Calculated properties

r2SCAN run on Sc2S (space group P-3m1), under uniaxial strain of +1.2% in the [1-100] direction finished: DOS within ~0.2 eV of E_F = 1.004 states/eV per atom, mean magnitude of the group velocity on the Fermi surface = 2.407 10⁵ m/s, energy relative to the unstrained structure = 1.006 meV per atom, σ_uniaxial (tensile > 0) = 1.232 GPa
HSE06 run on ScPdPtSn (space group F-43m) finished: DOS within ~0.2 eV of E_F = 0.358 states/eV per atom, mean magnitude of the group velocity on the Fermi surface = 7.240 10⁵ m/s, G_Hill = 36.37 GPa, Hill Young's modulus E_H = 100.9 GPa, single-crystal elastic constant C11 = 167.6 GPa, single-crystal elastic constant C12 = 138.9 GPa
optB88-vdW run on Sc2PAs (space group R-3m) finished: DOS within ~0.2 eV of E_F = 0.133 states/eV per atom
r2SCAN+rVV10+SOC run on TiMoGe2Si2 (space group C2) finished: DOS within ~0.2 eV of E_F = 0.359 states/eV per atom